DFT results

ordered Mg$_{0.5}$Hg$_{0.5}$S (112) surface [P$\bar{4}$m2, No. 115], outermost layer MgHgS$_2$, subsurface MgHgS$_2$
functional: DFT (r2SCAN)
average surface stress (f$_{xx}$ + f$_{yy}$)/2 (positive in tension): 0.1 N/m

Li$_3$TlTiS$_4$ (lithium thallium titanium sulfide) [P$\bar{4}$3m, No. 215], titanium antisite on the lithium site
functional: r2SCAN+rVV10 with HSE06 band edges
zero-phonon transition energy for hole capture by the q = 0 defect: 2.61 eV
relaxation energy for hole capture in charge state 0: 0.27 eV
mean phonon energy ħω for hole capture at q = 0: 49 meV
lower bound on the Huang–Rhys factor S for hole capture in charge state 0: 5.6
classical barrier ΔE$_b$ for non-radiative hole capture in the 0 charge state: 5.00 eV
PL peak position for radiative hole capture by the 0 charge state: 2.33 eV

two-layer pseudowollastonite (CaSiO3) [C2/c], Li on Ca's site, site 8f at 0.09 0.24 0.5, in the growth that favours it most
functional: r2SCAN with HSE06 band edges
remark: further charges may be stable
defect formation energy of the 0 charge state for E$_F$ at the valence band edge: 2.01 eV
defect formation energy of the -1 charge state for E$_F$ at the valence band edge: 3.86 eV

Ca3GeN3 [R-3], (0001) surface, ending in 3 Ca over GeN3, from the bulk band edges
functional: hybrid DFT (HSE06)
ionization energy: 2.46 eV

beta-ZnP2 [P21/c], (001) surface, ending in ZnP over ZnP and P
functional: DFT (r2SCAN)
average surface stress (f$_{xx}$ + f$_{yy}$)/2 (positive in tension): 2.3 N/m

6-manganese tetraphosphide (010) surface, outermost layer MnP$_4$, subsurface MnP$_2$
functional: DFT (r2SCAN)
Δz of surface Mn (positive away from the slab center): -0.26 Å

ordered Hg$_{0.5}$Zn$_{0.5}$Te [P$\bar{4}$m2, No. 115], tellurium vacancy
functional: r2SCAN+rVV10 with HSE06 band edges
remark: further charges may be stable
charge-state transition level (2+/0) referenced to the VBM: 0.17 eV
charge-state transition level (2+/0) under the CBM: 0.80 eV

LuAG (lutetium aluminum garnet), aluminum self-interstitial
functional: r2SCAN with HSE06 band edges
remark: further charges may be stable
zero-phonon transition energy for hole capture by the q = +2 defect: 4.94 eV
relaxation energy for hole capture in charge state +2: 2.17 eV
mean phonon energy ħω for hole capture at q = +2: 55 meV
classical barrier ΔE$_b$ for non-radiative hole capture in the +2 charge state: 0.89 eV
PL peak position for radiative hole capture by the +2 charge state: 2.77 eV
photoluminescence linewidth at 300 K for recombination of a valence-band hole with the defect in charge state +2: 0.92 eV

ordered V$_2$Ga$_{0.5}$Al$_{0.5}$N (10$\bar{1}$1) surface [P$\bar{6}$m2, No. 187], outermost layer Ga, subsurface V and N and, on the other side, outermost layer V, subsurface N
functional: DFT (r2SCAN)
average surface energy: 1.92 J m⁻²
directionally averaged mean tensile surface stress f: 1.4 N/m

NiSi$_2$ (nickel disilicide) [Fm$\bar{3}$m, No. 225], neutral nickel vacancy, Ni-rich growth conditions
functional: DFT (r2SCAN)
E$_{form}$: 2.59 eV

KYSe$_2$O$_6$ (100) surface [Pnma, No. 62], outermost layer Se, subsurface O, 2 O and Y, from the bulk band edges
functional: hybrid DFT (HSE06)
ionization energy: 6.96 eV

ordered BaSe$_{0.5}$S$_{0.5}$ [R$\bar{3}$m, No. 166], substitutional lanthanum on the barium site
functional: hybrid DFT (HSE06)
remark: further charges may be stable
charge-state transition level (+/0) referenced to the VBM: 2.87 eV
donor ionization energy (+/0): 0.04 eV

wurtzite ZnO [P63mc], Mg on Zn's site next to interstitial Zn
functional: DFT (r2SCAN)
remark: Mg_Zn–Zn_i(+2) has rearranged away from the named sites
binding energy E$_b$ ($\mathrm{Mg_{Zn}}^{0}$ + $\mathrm{Zn_{i}}^{2+}$ → ($\mathrm{Mg_{Zn}}$-$\mathrm{Zn_{i}}$)$^{2+}$, positive = bound): 0.10 eV

L-SbOF [Pnma], O vacancy
functional: r2SCAN+rVV10 with HSE06 band edges
remark: further charges may be stable
charge-state transition level (2+/0) referenced to the VBM: 2.31 eV
charge-state transition level (2+/0) under the CBM: 1.88 eV

Sc$_{0.25}$Ti$_{0.75}$Rh$_3$ [Pm$\bar{3}$m, No. 221], disordered solid solution
functional: DFT (r2SCAN)
mixing energy: 3.8 meV/atom
regular-solution interaction parameter: 0.081 eV per shared site
ρ$_{calc}$: 10.44 g/cm^3
relative volume deviation from Vegard's law: 0.0 %

intermetallic La$_3$Os (001) surface [Pnma, No. 62], outermost layer Os, subsurface La
functional: DFT (r2SCAN)
average surface stress (f$_{xx}$ + f$_{yy}$)/2 (positive in tension): -0.2 N/m

Sc$_2$SeS$_2$ [Immm, No. 71], substitutional nitrogen on the selenium site
functional: r2SCAN with HSE06 band edges
remark: further charges may be stable
acceptor ionization energy (0/−): 0.14 eV
charge-state transition level (0/−) under the CBM: 1.99 eV

rock-salt MgS [Fm-3m], Mg vacancy
functional: r2SCAN with HSE06 band edges
number of singly occupied orbitals in the +3 charge state: 1
number of singly occupied orbitals in the +2 charge state: 0.00
number of singly occupied orbitals in the -1 charge state: 1
number of singly occupied orbitals in the -2 charge state: 0.00

Zn$_3$Te$_2$Se [Cc, No. 9], selenium antisite on the zinc site, Wyckoff position 4a (0.03, 0.42, 0.02)
functional: r2SCAN+rVV10 with HSE06 band edges
remark: further charges may be stable
photoluminescence linewidth at 300 K for recombination of a valence-band hole with the defect in charge state -2: 0.39 eV

double perovskite YSr$_2$SbO$_6$, oxygen vacancy, Wyckoff position 4e at (0.19, 0.02, 0.27)
functional: r2SCAN with HSE06 band edges
remark: further charges may be stable
luminescence band width at 300 K for capture of an electron by the defect with charge +1: 0.71 eV

tungsten aluminium boride MAB phase (010) surface, outermost layer Al, subsurface W
functional: DFT (r2SCAN)
Δz of surface Al (positive away from the slab center): 0.02 Å

C$_{16}$H$_{36}$Ag$_2$N$_4$O$_5$ (20$\bar{1}$) surface [C2, No. 5], outermost layer H, subsurface H and CH$_5$N
functional: r2SCAN+rVV10
surface energy per unit area: 0.15 J m⁻²

BaCr$_{0.5}$Ru$_{1.5}$As$_2$ [I4/mmm, No. 139], disordered solid solution
functional: DFT (r2SCAN)
cell volume per atom: 21.8 Å³/atom

intermetallic FePt$_4$ (110) surface [I4/m, No. 87], outermost layer a half layer of Fe, subsurface Pt
functional: DFT (r2SCAN)
local magnetic moment of the topmost Fe atoms: 3.49 μ_B
local magnetic moment of the topmost Pt atoms: 0.26 μ_B